{"formula": "clean Ru(0001) surface", "case": "As atom (bonded to 3 Ru of the surface) of reacted AsH3 (split into As (on Ru) and 3 × H (on Ru)), coverage 0.99 per nm²", "xc": "r2SCAN ΔSCF on r2SCAN+rVV10 geometries", "remark": "its lab check passed, but had no case like this; its calibration, in a metal, may not carry over; other products may be lower", "arsenic 3d5/2 electron binding energy below the Fermi level after calibration against a single experimental peak [eV]": 40.18}
{"formula": "clean GaAs(110)", "case": "surface As atom (bonded to 3 Ga, and to Hf of the adsorbate; 0.2 Å below the adsorbate-free surface's top heavy atom; one of 2 alike) beside intact adsorbed HfCl4, coverage 0.74 per nm²", "xc": "PBEsol ΔSCF on r2SCAN+rVV10 geometries", "remark": "its lab check passed, but had no case like this; its calibration, in a metal, may not carry over", "arsenic 3d5/2 ionisation energy referred to the adsorbate-free surface's vacuum level after calibration against a single measured line [eV]": 45.66}
{"formula": "clean RuAl(110)", "case": "As atom (in AsH; bonded to H, and to 2 Ru and Al of the surface) of reacted AsH3 (split into AsH (on Al and Ru) and 2 × H (on Ru)), coverage 1.00 per nm²", "xc": "RPBE ΔSCF on r2SCAN+rVV10 geometries", "remark": "its lab check passed, but had no case like this; its calibration, in a metal, may not carry over; other products may be lower", "arsenic 3d5/2 electron binding energy below the Fermi level after calibration against a single experimental peak [eV]": 40.60}
{"formula": "clean W(110) surface", "case": "As atom (bonded to 4 W of the surface) of reacted AsH3 (split into As (on W) and 3 × H (on W)), coverage 0.88 per nm²", "xc": "r2SCAN ΔSCF on r2SCAN+rVV10 geometries", "remark": "its lab check passed, but had no case like this; its calibration, in a metal, may not carry over; other products may be lower", "arsenic 3d5/2 electron binding energy below the Fermi level after calibration against a single experimental peak [eV]": 40.19}
{"formula": "Ir(111)-(2×2)-O (θ = 1/4, fcc sites)", "case": "As atom (bonded to 3 H, and to Ir of the surface) of intact adsorbed AsH3, coverage 0.98 per nm²", "xc": "PBEsol ΔSCF on r2SCAN+rVV10 geometries", "remark": "its lab check passed, but had no case like this; its calibration, in a metal, may not carry over", "arsenic 3d5/2 electron binding energy below the Fermi level after calibration against a single experimental peak [eV]": 42.42}